{"compound": "AlGaTc₂GeSi", "space_group": "P4mm", "method": "HSEsol", "εs": 41.4}